Calculations on the Au_As defect in alpha-As₂Se₃ (on the 4e site with 3 Se neighbours at a mean 2.43 Å) with r2SCAN+rVV10 yield a shortest Au–Se separation, defect charge -1 of 2.43 Å, an off-centre displacement of the Au atom at charge -1 of 1.00 Å, a shortest Au–Se separation, defect charge -2 of 2.44 Å and an off-centre displacement of the Au atom at charge -2 of 1.34 Å.